DFT results

low-density a-InGaZnO4 (ρ = 4.75 g/cm³), In atom (neighbours O at 2.07, 2.07, 2.11 and 2.20 Å; nearest metal Ga at 3.21 Å; 2.62 Å from the defect) at an O vacancy (charge +2; the missing O was bonded to 3 In; nearest metals In at 2.4 Å, In at 2.6 Å, In at 2.9 Å, Zn at 3.1 Å and In at 4.0 Å) / HSE06 ΔSCF on r²SCAN geometries (remark: not checked against measurements; a learned potential made the glass; without the cell's charged background, about 0.2 eV higher per unit of positive charge) / ΔEB(In 3d) with respect to the pristine-film In average: 0.82 eV